DFT results

Si dangling-bond site backed by three N and substituted with As, near the interface of Si3N4 on the polar orientations of Al0.25Ga0.75N, a-Si3N4/Al0.25Ga0.75N(000-1) N-face, interface 2, 5.1 Å into the a-Si3N4 by HISS (remark: one site in one model; not checked against measurements) => passivation reaction energy (negative if exothermic) exchanging atoms with grey As and Si (Fermi level at mid-gap of Al0.25Ga0.75N) 1.00 eV